First-principles data

Task: estimate the r²SCAN result for a regular O atom (as a self-trapping site) near the interface of amorphous HfO2 on amorphous InGaZn4O7 (2.3 Å deep in the a-InGaZn4O7 layer measured from interface 2, bonded to 1 Ga, 1 In and 1 Zn) (remark: one site in one model; the same calculation in HSE06 missed its lab check).
Answer: transition level above valence band of amorphous InGaZn4O7 (+1/0) 0.20 eV

Task: estimate the TASK result for interstitial O near the a-Al2O3/a-InGaZn4O7 interface (6.4 Å from interface 2 in a-InGaZn4O7, bonded to 3 In for q = 0 and to 3 In for q = -2) (remark: one site in one model; a metastable level in HSE06; the defect moves or rebonds away from this site; its depth differs with its charge; the same calculation in HSE06 missed its lab check).
Answer: transition level above valence band of amorphous InGaZn4O7 (0/-1) 1.13 eV